| formula | symmetry | system | theory | remark | result |
|---|---|---|---|---|---|
| α-cristobalite SiO2(101) with 4.9 single silanols per nm² | - | reaction O-H* + La(iPrCp)3 → O-La(iPrCp)2* + iPrCpH (first ligand exchange), 1.63 nm² cell | r2SCAN+rVV10 | - | product bond length r(La–O) for the newly formed bond 2.21 angstrom |
| free-standing (011) slab of polar orthorhombic (Pca21) ZrO₂ with 12 cation layers | - | P ∥ c, OH⁻(ads) on the P+ face and H⁺(ads) on the P− face, 1 of each per 38 Å² cell | r2SCAN+rVV10 | not checked against measurements; the bare film is only metastable | ΔE_rxn per pair of charges added to the faces (clean-slab reference, H₂O consumed, exothermic if negative) -3.824 eV |
| SiHCl₃* dissociating to SiCl₃* + H* on Ni/Si-terminated NiSi(111) at 0.6 iPr-dad/nm² | - | 1.54 nm² cell, iPr-dad: 1,4-diisopropyl-1,4-diazabutadiene | harmonic transition-state theory on rev-vdW-DF2 | this method missed its lab check on clean surfaces' barriers; may be too fast, as any rise to the separated fragments isn't counted | log10 k_fwd (s⁻¹) at 200 °C 9.2; log10 k_fwd (s⁻¹) at 300 °C 9.7; log10 k_fwd (s⁻¹) at 400 °C 10.0; log10 of the reactive uptake coefficient at 300 °C, excluding site blocking by the layer -2.0 |
| hexagonal La2O3 | P-3m1 | vanadium (V, which isn't a vacancy) on La's site, net spin 1 μB at charge +3 and 0 μB at charge +2 | DD-r2SCAN | such values missed their lab check | vertical transition energy for radiative electron capture, initial charge state +3 3.80 eV |
| fluorinated monoclinic HfO₂(001) surface with 7.6 bridging F atoms per nm² | - | C atom (bonded to 3 H and Si; one of 3 alike) of intact adsorbed SiMe3(NMe2), coverage = 0.95/nm2 | r2SCAN+rVV10 | one of several forms of this termination; the surface is metastable, as it has a lower form | bond distance R(C–H) 1.09 angstrom; bond distance R(C–Si) 1.86 angstrom; vertical distance above the highest heavy atom of the adsorbate-free surface 2.3 angstrom |
| rhombohedral perovskite LaAlO₃ | - | Mg_Al-Hᵢ associate, charge 0, atom: O with 1 H at 0.99 Å, 1 Al at 1.90 Å, 1 Mg at 2.10 Å and 4 La at 2.56 to 2.98 Å, 1.0 Å from the defect | HSE06 ΔSCF on r2SCAN geometries | such values missed their lab check | O 1s binding energy shift with respect to the pristine bulk 2.19 eV |
| corundum (Al₂O₃) | - | Irᵢ center, charge -2, spin 1/2, about C1 symmetry, nucleus: O with 4 Al at 1.88 to 2.02 Å, 2.51 Å from the atom with the most spin | r2SCAN on HSE06 geometries | a lower, rearranged state exists | ¹⁷O quadrupolar coupling constant CQ 1.70 MHz; Voronoi atomic spin population ρ 0.112 electrons |
| ZnTe | F-43m | interstitial Ag | DFT-HSE06 | a lower state may be missing; the guest may have taken a host atom's site; spin-orbit coupling matters here, and is left out; less sure for a partly filled d or f shell; this method missed its lab check | (+/-) level relative to the valence band maximum 2.01 eV; (+/-) level's depth below the conduction band minimum 0.31 eV |
| GaAl₇N₈ | Cm, #8 | Pt_Ga center, alloy with an ordered atomic arrangement | r2SCAN with HSE06 band edges | such peaks were too low in GaN | emission peak energy for radiative hole capture in charge state -1 2.27 eV |
| Ga vacancy near the interface of SiO₂ on the polar faces of GaN | - | 3.3 Å inside GaN from interface 1, SiO₂/GaN on the (0001) Ga face | TASK | one site in one model; the defect moves or rebonds away from this site; the same calculation in HSE06 missed its lab check | defect transition level (+3/+2) above EV of GaN 0.80 eV; defect transition level (+3/0) above EV of GaN 0.27 eV; defect transition level (+2/0) above EV of GaN 0.00 eV |
| C | Fd-3m, #227 | (111) cleavage through a layer of interstitial Li, 4.56 Li atoms/nm² (1 per 4 primitive surface cells), charge-neutral supercell, cleaved between atomic layers 1.54 Å apart, Li on the relaxed cleavage surface | DFT-r2SCAN | - | Bader charge on Li 0.89 e; minimum Li-C distance 2.137 angstrom; height h_Li above the highest host surface atom 1.21 angstrom; local magnetic moment on Li 0.00 μ_B |
| pristine Ru(0001) | - | band of the symmetric W-F stretch of F bonded to Ru and W (one mode per cell) at the reacting site before the step WF5* → WF4* + F* (earlier: WF6 dissociates at its bond to F), 1.0 nm² supercell | DFT-PBEsol | - | average length of the stretching bonds 1.970 angstrom |